compound; symmetry; system; theory; result
orthorhombic Nb-V-Tl compound Nb₄VTl; Amm2, orthorhombic; -; HSE06 hybrid DFT; "electronic density of states near the Fermi level (within about 0.4 eV) 0.603 states/eV per atom; ΔH_mix relative to V₅Tl (Cmmm) and Nb₅Tl (Cmmm) 25.27 meV atom⁻¹"
tetragonal Mg-Zn-Ga compound Mg₂ZnGa₉; P4/mmm, tetragonal; Sn replacing Ga (SnGa) (site 3 of 4), 1 out of 18; r2SCAN+D3(BJ)-ATM; electronic density of states near the Fermi level (within about 0.4 eV) 0.322 states/eV per atom
Zr5Cu2Al; C2/m; -; r2SCAN meta-GGA; electronic density of states near the Fermi level (within about 0.4 eV) 0.818 states/eV per atom
cubic La₄Ge₃ (lanthanum germanide); I4̄3d, cubic; neutral interstitial Ge (Geᵢ), supercell of 28 atoms; HISS+SOC; electronic density of states near the Fermi level (within about 0.4 eV) 0.276 states/eV per atom
tetragonal Y₂Sb (yttrium antimonide); I4/mmm, tetragonal; Ge replacing Sb (GeSb), 1 out of 10; r2SCAN+D3(BJ)-ATM+SOC; electronic density of states near the Fermi level (within about 0.4 eV) 1.006 states/eV per atom
hexagonal Nb₃Se₄ (niobium selenide); P6₃/m, hexagonal; Co replacing Nb (CoNb), 1 out of 12; r2SCAN meta-GGA; "electronic density of states near the Fermi level (within about 0.4 eV) 0.344 states/eV per atom; electron spin polarization in an energy window around EF -0.59 %; net magnetic moment of the simulation cell (spin only) 1.917 Bohr magnetons; maximum spin magnetic moment on a single atom 1.791 Bohr magnetons"
monoclinic Cd₄S₃SnTe₂; Cm, monoclinic; neutral Cd monovacancy (VCd) (site 4 of 4), supercell of 30 atoms; r2SCAN meta-GGA; electronic density of states near the Fermi level (within about 0.4 eV) 0.218 states/eV per atom
tetragonal La₂Pd₄InSi₃ (lanthanum palladium indium silicide); P4̄m2, tetragonal; Pt replacing Pd (PtPd) (site 3 of 3), 1 out of 16; WC; electronic density of states near the Fermi level (within about 0.4 eV) 0.571 states/eV per atom
rhombohedral Ta-Nb-Co compound Ta₃Nb₃Co₇; R3m, rhombohedral; Sn replacing Ta (SnTa) (16-fold site), 1 out of 12; r2SCAN meta-GGA; electronic density of states near the Fermi level (within about 0.4 eV) 1.091 states/eV per atom
orthorhombic Nb₄N₃ (niobium nitride); Fmmm, orthorhombic; -; vdW-DF-cx; electronic density of states near the Fermi level (within about 0.4 eV) 0.401 states/eV per atom
rhombohedral Sc-Ir-Cu-In compound Sc₄IrCu₂In; R3̄m, rhombohedral; -; HISS; electronic density of states near the Fermi level (within about 0.4 eV) 0.456 states/eV per atom
trigonal AuSnAs (gold tin arsenide); P3m1, trigonal; Pb replacing Sn (PbSn), 1 out of 9; r2SCAN meta-GGA; electronic density of states near the Fermi level (within about 0.4 eV) 0.479 states/eV per atom